V2MnBr6 (Pnn2, No. 34) by r2SCAN+rVV10 => enthalpy of formation -1.21 eV/atom
Cu4AsTe3 (Pmm2) by r2SCAN => enthalpy of formation 0.01 eV/atom
caesium tungstate (P-3m1, No. 164) by r2SCAN => enthalpy of formation -2.36 eV/atom
BaTaNbO6 (P312) by r2SCAN => enthalpy of formation -3.19 eV/atom
Mn5SbTe8 (P3m1, No. 156) by r2SCAN+rVV10 => enthalpy of formation -0.41 eV/atom
tetragonal RbCrF3 perovskite (I4/mcm) by r2SCAN+U+rVV10 => enthalpy of formation -2.89 eV/atom
Sn2RbCs (C2/c, No. 15) by r2SCAN => enthalpy of formation -0.39 eV/atom
half-Heusler PtSmSb by PBE => enthalpy of formation -1.18 eV/atom